amorphous oxide of In and Ga in the atomic ratio 2:1, In atom (bonded to 5 O; to 6 O without the defect; 2.60 Å from the defect) at interstitial H (charge -1; as H on metal; nearest metals Ga at 1.6 Å, In at 2.1 Å, In at 2.6 Å, In at 3.2 Å and In at 3.5 Å); r2SCAN meta-GGA (remark: such values missed their lab check, which had only other elements; a learned potential made the glass; usually not the lowest form at this charge; the sign means little, as η is near 1); ¹¹⁵In quadrupole coupling C_Q (eQV_zz/h) -315 MHz; η_Q 0.97
Pca2_1-phase Hf0.5Zr0.5O2(001) slab between two TaN(001) contacts held at the same potential, thickness: 8 cation planes, alloy: ordered, electrodes: TaN (B1) strained to the film, model: abrupt single-domain, P reference: cubic fluorite; PBEsol on r²SCAN+rVV10 geometries (remark: not checked against measurements; the electrode is strained by up to 6.9%); out-of-plane electric field E_film (negative if opposed to the polarization P) -2.4 MV/cm
gaseous HCNH, name: iminomethyl radical; binary-encounter-Bethe (BEB) theory on G0W0 levels//ωB97X-D3(BJ) (remark: not checked against measurements); electron-impact total ionization cross section (TICS) at 70 eV 4.51 Å²; electron-impact total ionization cross section (TICS) at 100 eV 4.44 Å²; electron-impact total ionization cross section (TICS) at 200 eV 3.59 Å²; electron-impact total ionization cross section (TICS) at 500 eV 2.13 Å²; electron-impact total ionization cross section (TICS) at 1000 eV 1.30 Å²
amorphous phase of In-Ga-Zn-O with 1:1:2 cation stoichiometry, O atom (bonded to 1 In, 1 Ga and 1 Zn; 3.13 Å from the defect) at an O vacancy (charge 0; the missing O was bonded to 1 Ga and 3 Zn; nearest metals Ga at 1.4 Å, Zn at 1.7 Å, Zn at 1.7 Å, Zn at 2.3 Å and Zn at 3.3 Å); LAK on r²SCAN geometries (remark: such values missed their lab check; a learned potential made the glass); nuclear quadrupole coupling constant C_Q of ¹⁷O 3.72 MHz
Si2Cl6 adsorbed on α-cristobalite SiO2(101) with 4.9 F per nm², coverage 0.61 per nm², intact; rev-vdW-DF2//r²SCAN+rVV10 (remark: not checked against measurements); adsorbate binding energy E_b (more negative = stronger binding) -0.39 eV
V_O + H near the interface of a-HfO2 on a-SiO2, 2.7 Å deep in a-HfO2, measured from interface 1; r2SCAN meta-GGA (remark: one site in one model; includes a wider rearrangement of the stack; a lower structure may be missing; not checked against measurements); ΔE_pass relative to H2 molecules, E_F at mid-gap of a-HfO2 (negative = exothermic) -0.23 eV
gaseous ScI, name: scandium monoiodide; binary-encounter-Bethe (BEB) theory on G0W0 levels//ωB97X-D3(BJ) (remark: not checked against measurements; a ground state's spin is unsure); electron-impact total ionization cross section (TICS) at 50 eV 11.4 Å²; electron-impact total ionization cross section (TICS) at 70 eV 11.0 Å²; electron-impact total ionization cross section (TICS) at 100 eV 9.97 Å²; electron-impact total ionization cross section (TICS) at 200 eV 7.25 Å²; electron-impact total ionization cross section (TICS) at 500 eV 4.02 Å²; electron-impact total ionization cross section (TICS) at 1000 eV 2.38 Å²
hydroxylated α-Al2O3(0001), with 15.3 bridging OH per nm², reaction O-H* + (O)2TaCl3* → (O)3TaCl2* + HCl (later ligand exchange; following O-H* + TaCl5 → O-TaCl4* + HCl and then O-H* + O-TaCl4* → (O)2TaCl3* + HCl; the grafted Ta is bonded to two O and one OH of the surface), cell area 1.37 nm²; r²SCAN+rVV10 (remark: this method missed its lab check on barriers); activation energy 1.00 eV; backward barrier from an intermediate 0.17 eV; overall energy barrier including desorption (largest rise from any state to a subsequent one) 1.54 eV
gas-phase formation of Sn(CH3)2Cl2 and CH4 from Sn(CH3)3Cl and HCl by protonolysis; r²SCAN-D4//ωB97X-D3(BJ) (remark: the same calculation in ωB97M-V missed its lab check on activation energies); activation enthalpy at 298 K relative to the separated reactants on the singlet surface 58.3 kJ/mol
hydroxylated hexagonal La2O3(0001) surface with 10.0 OH/nm², band of the O-H stretch of OH bonded to three La (the lower in wavenumber of 2 such; one mode per cell) at the reacting site before the step O-H* + O-HfCl3* → (O)2HfCl2* + HCl (earlier: HfCl4 binds at O-H and loses Cl as HCl), 1.2 nm² surface cell; rev-vdW-DF2 (remark: not checked against measurements; one of several forms of this termination); infrared intensity I_⊥ (per cell, field perpendicular to the surface plane) 16 km/mol
HfC in Fm-3m, Fe migration by the vacancy mechanism, on Hf's site, paired with a vacancy of Hf, rich limits set by the pure elements or spontaneous vacancies, ignoring other compounds; RPBE on r²SCAN geometries (remark: the same calculation in r2SCAN missed its lab check; a lower path may be missing; diffusion in real samples may be far faster); Q with thermal equilibrium vacancies (Hf-rich limit) 10.09 eV; Q with thermal equilibrium vacancies (C-rich limit) 8.97 eV
clean (001) surface of GaAs in the β2(2×4) structure, reaction AsH2C(CH3)3(g) → AsHC(CH3)3* + H* (dissociative adsorption) at the two atoms of one dimer (bare As and bare As), upper dimer, 2.55 nm² supercell; r²SCAN+rVV10 (remark: not checked against measurements); overall reaction energy, from the separated reactants to the product 1.17 eV; best-site reaction energy, separated reactants to product (best of the sites found) -0.80 eV
O diffusion along the Σ17 (410)[001] symmetric tilt grain boundary in fcc Cu; r2SCAN meta-GGA (remark: this method missed its lab check); E(substitutional O) − E(most stable O state there) 0.39 eV; excess energy of O on an interstitial site over the most favorable O configuration there 0.00 eV
Ru(0001) (clean), band of the Ru-C stretch of CH bonded to two C, Pt and Ru (mixed with the skeletal bend at CH bonded to two C, Pt and Ru; 2 modes per cell) at the reacting site after the step Pt(MeCp)Me3 → C9H15Pt* + H* (Pt(MeCp)Me3 dissociates at a C-H bond of the ring's methyl), 1.0 nm² surface cell; rev-vdW-DF2 (remark: not checked against measurements; the product may have lower forms); infrared intensity I_⊥ (per cell, field perpendicular to the surface plane) 14 km/mol
amorphous oxide of Ga and Zn in the atomic ratio 1:5, Zn atom (bonded to 4 O; 2.58 Å from the defect) at interstitial H (charge +1; as a hydroxyl; nearest metals Zn at 2.4 Å, Zn at 2.4 Å, Zn at 2.5 Å, Zn at 2.6 Å and Zn at 2.8 Å); LAK on r²SCAN geometries (remark: such values missed their lab check; a learned potential made the glass; includes a lasting rearrangement of the glass); electric quadrupole interaction constant C_Q(⁶⁷Zn) -16.9 MHz
amorphous In-Ga-Zn oxide (In:Ga:Zn = 1:4:1), O atom (bonded to 2 Ga and 1 Zn; 2.89 Å from the defect) at an O vacancy (charge 0; the missing O was bonded to 3 Ga; nearest metals Ga at 1.5 Å, Ga at 1.7 Å, Ga at 2.5 Å, Ga at 3.3 Å and Ga at 3.5 Å); r2SCAN meta-GGA (remark: not checked against measurements; a learned potential made the glass; with the core hole its sign may differ); initial-state oxygen 1s core-electron binding energy minus its mean value in the film without defects -0.17 eV; initial-state O 1s core-level shift (CLS) from the same atom's binding energy in the pristine structure 0.14 eV
1:1 reaction of gaseous Mo(C6H6)2 and Si2H6 yielding solid MoSi2 plus 2 C6H6 and 3 H2 in the gas phase; rev-vdW-DF2 (remark: this method missed its lab check, putting depositions too far uphill); electronic energy of reaction -3.40 eV; Gibbs free energy change at 200 °C for gaseous reactants and products each at 1 bar -5.11 eV; Gibbs free energy change at 300 °C for gaseous reactants and products each at 1 bar -5.44 eV; Gibbs free energy change at 400 °C for gaseous reactants and products each at 1 bar -5.78 eV
amorphous phase of In-Ga-Zn-O with 5:1:3 cation stoichiometry, O atom (bonded to 3 In; to 3 In and 1 Zn without the defect; 1.77 Å from the defect) at an O vacancy (charge +2; the missing O was bonded to 3 In and 1 Zn; nearest metals Zn at 2.1 Å, In at 2.5 Å, In at 2.6 Å, In at 2.8 Å and Zn at 3.1 Å); LAK on r²SCAN geometries (remark: such values missed their lab check; a learned potential made the glass; includes a lasting rearrangement of the glass); nuclear quadrupole coupling constant C_Q of ¹⁷O 4.55 MHz
polar orthorhombic HfO2 with Ti substituting for 12.5% of the cations, 0% biaxially strained (001) film, disorder represented by a single Hf28Ti4O64 SQS, concerted polarization flip, polar and spacer layers exchanging roles; DFT (PBEsol) (remark: not checked against measurements); switching barrier E_b 33.5 meV per formula unit; energy of the switched state relative to the initial state, with the dopant sites unchanged -0.2 meV per formula unit; spontaneous polarization P_s (half the switched charge along c) 54.5 μC/cm2
non-crystalline SrTiO3, reaction Sr-O + NH3 → Sr-NH2 + H-O of one molecule with one Sr-O bond, at one typical 2.5 Å bond of the attacked SrO8 unit, leaving-group O attached to 1 Ti and 3 Sr, its other bonds at 94°, 106° and 114° to this one; rev-vdW-DF2 on r²SCAN+rVV10 geometries (remark: the same calculation in r2SCAN+rVV10 missed its lab check on reaction energies; a learned potential made the glass; other bonds change too; the search is unsure in glasses with a metal); net reaction energy E_rxn (reference: molecule in vacuum and empty glass matrix, negative values favorable) 1.54 eV
β-Si3N4(0001) with 6.0 NH2 and 6.0 NH per nm², band of the scissor of NH2 bonded to Si (6 modes per cell) at the reacting site after the step N-H* + MoF6 → N-MoF5* + HF, 1.5 nm² cell; DFT (PBEsol) (remark: not checked against measurements; other bonds also changed, which the equation doesn't show; the product may have lower forms; rough, from few k-points); IR band intensity per simulation cell (sum over both field directions parallel to the surface) 54 km/mol
low-density a-InGaZnO4 (ρ = 5.24 g/cm³), Ga atom (bonded to 4 O; 2.70 Å from the defect) at an O vacancy with one H 3.9 Å away (charge -1; as H on metal; the missing O was bonded to 2 In and 1 Ga; the metals nearest to the vacant site are In at 1.6 Å, In at 2.0 Å, In at 2.9 Å, In at 3.5 Å and Ga at 3.5 Å); HSE06 on r²SCAN geometries (remark: such values missed their lab check; a learned potential made the glass; metals trap two of the electrons, and in HSE06 such forms are almost never as stable as charge +1); quadrupole interaction constant C_Q of the ⁷¹Ga nucleus 9.3 MHz
the reaction Si3H8* → SiH3SiH2* + SiH3* on Ni/Si-terminated NiSi(111) precovered with 8.6 CO per nm², 1.16 nm² cell; harmonic transition-state theory on optB88-vdW//rev-vdW-DF2 (remark: the same calculation in rev-vdW-DF2 missed its lab check on clean surfaces' barriers; the surface itself rearranges; the barrier may be too high, as the path starts above the reactants' lowest state; the layer rearranges into a higher form than its reference, and a lower one may exist); base-10 logarithm of the forward reaction rate constant in s⁻¹ at 200 °C -25.0; base-10 logarithm of the forward reaction rate constant in s⁻¹ at 300 °C -18.7; base-10 logarithm of the forward reaction rate constant in s⁻¹ at 400 °C -14.2
amorphous oxide of Ga and Zn in the atomic ratio 2:1, O atom (of a hydroxyl; neighbours Ga at 1.91 Å (which has 3 O), Zn at 1.98 Å (4 O); H at 0.966 Å; 0.97 Å from the defect) at interstitial H (charge -1; as a hydroxyl; nearest metals Zn at 2.3 Å, Ga at 2.5 Å, Ga at 3.1 Å, Zn at 3.4 Å and Ga at 3.4 Å); r2SCAN meta-GGA (remark: not checked against measurements; a learned potential made the glass; metals trap two of the electrons; without the cell's charged background, about 0.2 eV higher per unit of positive charge; with the core hole its sign may differ); initial-state oxygen 1s core-electron binding energy minus its mean value in the film without defects -0.35 eV; initial-state O 1s core-level shift (CLS) from the same atom's binding energy in the pristine structure 0.29 eV
monoclinic HfO2(-111) hydroxylated to 2.3 bridged and 2.3 terminal OH groups/nm², surface O atom (bonded to 3 Hf, and to Zr of the adsorbate; 1.1 Å below the adsorbate-free surface's top heavy atom) beside the adsorbed product of the step O-H* + ZrCp(NMe2)3 → O-Zr(C5H5)(NMe2)2* + HNMe2, at a coverage of 0.76/nm²; r²SCAN ΔSCF on r²SCAN+rVV10 geometries (remark: its lab check passed, but had no case like this; the product may have lower forms); E_B(O 1s) (adsorbate-free surface E_vac = 0, calibrated to one experimental line) 535.12 eV; ΔBE(O 1s) vs. the substrate peak -0.09 eV; initial-state part of BE(O 1s) − BE(substrate O 1s) -0.03 eV; O 1s final-state shift vs. the substrate line -0.06 eV
amorphous Ga-Zn oxide (Ga:Zn = 5:1), O atom (neighbours Ga at 1.80 Å (which has 4 O), Ga at 1.82 Å (5 O), Zn at 2.09 Å (5 O); 3.04 Å from the defect) at an O vacancy (charge +2; the missing O was bonded to 3 Ga; nearest metals Ga at 2.6 Å, Ga at 2.7 Å, Ga at 2.8 Å, Ga at 3.0 Å and Ga at 3.4 Å); LAK with a full core hole on r²SCAN geometries (remark: such values missed their lab check; a learned potential made the glass); O K-edge NEXAFS onset shift referenced to the same atom without the defect -0.42 eV; change in oxygen K-edge X-ray absorption centroid energy from that of the same atom without the defect 0.38 eV
cubic Al3InAs4 in P-43m, In-site Bi, alloy with ordered site occupancies; DD-RSH-CAM; nearest-neighbor Bi-As distance (charge state +2) 2.68 Å; distance of the Bi atom from the lattice site, charge +2 0.00 Å
zinc-blende GaP, interstitial H atom, defect charge of +1; HSE06 (partly with r²SCAN force constants) + T-matrix (remark: not checked against measurements; the defect's scattering is probably a little low; a charged defect's resonance can depend on the cell's size; rough, as an atom is too loosely held to be harmonic); lowest resonant phonon-scattering frequency, sharp or broad, from the scattering phase shifts 2.0 THz
monoclinic BiSbTe3 in P2/m, Sb-site Au, alloy with ordered site occupancies; HSE06 hybrid DFT (remark: this charge state isn't settled); nearest-neighbor Au-Te distance (charge state -2) 2.68 Å; distance of the Au atom from the lattice site, charge -2 1.33 Å
amorphous Zr2Al2O7, one H2 molecule, at one cell's lowest site, centred 1.21 Å from the nearest atom of the undisturbed glass, closest contact H to Al 2.09 Å; r²SCAN+rVV10 (remark: not checked against measurements; a learned potential made the glass; bonds of the glass change; for the intact gas, which may also react with the glass); solution energy (relative to the free gas, negative if bound) 0.57 eV; change in zero-point energy on dissolution 0.18 eV
Al(N(CH3)2)2Cl on Al-terminated D0_23 ZrAl3(110); r²SCAN+rVV10//rev-vdW-DF2 (remark: the same calculation in rev-vdW-DF2 missed its lab check on binding energies); adsorption free energy in the harmonic approximation at 200 °C and 10 Pa -1.61 eV; adsorption free energy in the harmonic approximation at 300 °C and 10 Pa -1.29 eV; adsorption free energy in the harmonic approximation at 400 °C and 10 Pa -0.97 eV
beta-Ga2O3 in C2/m, Ga-site Ca neighboring an O monovacancy, CN(O site) = 3 Ga at 1.91 Å on average, CN(Ga site) = 6 O at 2.00 Å on average, total moment 1 μ_B in the +2 charge state and 0 μ_B in the +1 charge state, using the metastable structure of the +2 charge state; HISS (remark: such values missed their lab check); vertical PL energy, conduction band electron captured by the defect at q = +2 3.03 eV